First-principles data

Compound	System	Theory	Remark	Cu 2p3/2 core-level binding energy relative to E_F (calibrated against one experimental peak) [eV]	ΔE_B(Cu 2p3/2) relative to the substrate line [eV]
clean (111) surface of copper	surface Cu atom (bonded to 9 Cu, and to O of the adsorbate; 0.1 Å above the adsorbate-free surface's top heavy atom; one of 2 alike) beside intact adsorbed SiMe(OMe)3, adsorbed at a surface density of 1.14 × 10¹⁴ per cm²	PBEsol ΔSCF on r2SCAN+rVV10 geometries	its lab check passed, but had no case like this	932.46	-0.35